Calculated properties

When a Pb-on-Bi substitution (Pb_Bi) in Bi1 Te2 Tl1 (R-3m) is calculated with HSE06 hybrid DFT, the transition level above valence band (0/-1) is 0.00 eV and the transition level below conduction band (0/-1) is 0.67 eV.

When the (110) surface of NdP5 (P21/m) (ending in P over P and P, from the bulk band edges) is calculated with r2SCAN meta-GGA (remark: 4f levels left out), the electron affinity is 5.00 eV.

We ran r2SCAN with HSE06 band edges on an O-on-P substitution (O_P) in As3 Ge2 P1 Zn2 (C2) and found that its zero phonon line (electron capture at charge 0) is 0.78 eV, its relaxation energy (electron capture at charge 0) is 0.32 eV, its mean phonon energy (electron capture at charge 0) is 23 meV, its lower bound on the Huang Rhys factor (electron capture at charge 0) is 14.0, its classical barrier to nonradiative capture (electron capture at charge 0) is 0.17 eV and its emission peak if radiative (electron capture at charge 0) is 0.47 eV.

We ran r2SCAN with HSE06 band edges on an Er-on-Zn substitution (Er_Zn) in wurtzite ZnO (in the growth that favours it most) (remark: further charges may be stable) and found that its formation energy with Fermi level in mid gap is -0.22 eV.